| Compound | Symmetry | Case | Theory | Result |
|---|---|---|---|---|
| CsZrTaO5 | P21/m | - | the learned potential PET-MAD, at its own relaxed structure and not DFT's | equilibrium volume predicted by a machine-learned interatomic potential 17.46 Å³/atom; energy of formation from structural optimisation using only a machine-learning force field -3.155 eV/atom; energy above hull after MLIP-only relaxation 36 meV atom⁻¹ |
| CoAuSe2Br4 | Fdd2 | - | HSE06 hybrid DFT | calculated bandgap energy 1.3 eV |
| Cs2CrTe2 | Ibam | - | DFT (PBE) | average volume per atom 45 Å³/atom |
| monoclinic Fe10 Ir3 Y5 | C2/m | - | DFT (PBE) | magnetic moment per atom 1.2 μB per atom |
| monoclinic Li5 O5 Ta1 | C2/m | - | r2SCAN meta-GGA | magnetic moment per atom 0.0 μB per atom |
| fergusonite LuNbO4 | C2/c | - | HSE06 hybrid DFT | calculated bandgap energy 5.2 eV |
| tetragonal Ca1 In2 Pt4 | I4/mcm | spin polarization neglected | r2SCAN meta-GGA | average volume per atom 20 Å³/atom |
| Cs3GeF7 | P4/mbm | - | r2SCAN meta-GGA | mass per unit volume 4.60 g/cm^3; energy above the convex hull of competing phases -7 meV atom⁻¹; E_coh per atom 4.09 eV/atom |
| MgZrNiCd | F-43m | - | r2SCAN+rVV10 | mass per unit volume 7.07 g/cm^3; E_coh per atom 3.63 eV/atom; D(E_F) 0.052 per eV per atom |
| Mn3Pt | P63/mmc | - | r2SCAN meta-GGA | magnetic moment per atom 0.9 μB per atom |
| trigonal Ba1 K2 Po2 | P-3m1 | - | r2SCAN meta-GGA | mass per unit volume 4.50 g/cm^3; energy above the convex hull of competing phases 47 meV atom⁻¹; E_coh per atom 2.98 eV/atom |
| cubic Ni2 Sr1 | Fd-3m | - | r2SCAN meta-GGA | ΔH_f 0.1 eV/atom |
| triclinic Li1 Mo1 O2 | P-1 | - | HSEsol | calculated smallest direct band-gap energy E_g,dir 1.96 eV; mass per unit volume 6.30 g/cm^3 |
| rhombohedral Bi1 Br6 Rb3 | R3 | - | r2SCAN+rVV10 | calculated bandgap energy 4.0 eV |
| trigonal K1 O6 P2 Sc1 | P-31c | - | r2SCAN meta-GGA | magnetic moment per atom 0.0 μB per atom |
| CsFe2Zn2As3 | P4mm | - | DFT (PBE) | magnetic moment per atom 0.0 μB per atom |
| Ac4Mn | P-3m1 | - | r2SCAN meta-GGA | average volume per atom 42 Å³/atom |
| tetragonal Mn1 O4 Sb1 | I41md | - | r2SCAN meta-GGA | maximum local moment m_max 3.41 μB; μ_0M 0.71 T; Fermi-level spin polarization magnitude 100 %; min(E_non-FM) − E_FM 56.2 meV per magnetic atom |
| orthorhombic Ag1 Lu1 Se2 | P212121 | - | DD-r2SCANH with spin-orbit coupling | calculated bandgap energy 2.2 eV |
| orthorhombic Ac3 Ge4 Pt4 | Pmmm | - | r2SCAN meta-GGA | ΔH_f -1.1 eV/atom |
| rhombohedral Cr1 F6 In1 | R-3 | - | r2SCAN+U | calculated smallest direct band-gap energy E_g,dir 3.53 eV |
| trigonal Ca1 Ga1 H1 Si1 | P3m1 | - | r2SCAN+rVV10 | ΔH_f -0.5 eV/atom |
| hexagonal F7 In1 Lu1 Rb1 | P63 | - | r2SCAN meta-GGA | average volume per atom 16 Å³/atom |
| tetragonal Nd1 P2 Ru2 | I4/mmm | - | r2SCAN meta-GGA | ΔH_f -1.1 eV/atom |
| MnSe | R32 | - | DFT (PBE) | maximum local moment m_max 4.14 μB; μ_0M 0.00 T; min(E_non-FM) − E_FM -123.9 meV per magnetic atom |
| Ti3PtB4 | P-6m2 | no spin | DFT (PBE) | average volume per atom 11 Å³/atom |
| monoclinic B1 Fe2 Li1 O5 | P2/m | - | r2SCAN+U | magnetic moment per atom 0.0 μB per atom |
| cubic Au3 Mn4 Pt9 | Pm-3m | - | r2SCAN meta-GGA | average volume per atom 15 Å³/atom |
| orthorhombic La1 Pt2 Sn2 | Pmmn | - | r2SCAN meta-GGA | average volume per atom 23 Å³/atom |
| NH3Br | Cm | - | rev-vdW-DF2 | calculated bandgap energy 3.2 eV |
| monoclinic Cl5 Cs1 Hg2 | C2/m | - | r2SCAN+rVV10 | mass per unit volume 5.03 g/cm^3; energy above the convex hull of competing phases 4 meV atom⁻¹; E_coh per atom 2.36 eV/atom |
| Dion–Jacobson layered perovskite CsBa2Ta3O10 | - | - | r2SCAN meta-GGA | shear modulus of elasticity 53.3 GPa; E 135 GPa |